First-principles data

r2SCAN predicts that ZrTaFeAl3 (R3m) has a mean atomic volume of 16 Å^3/atom.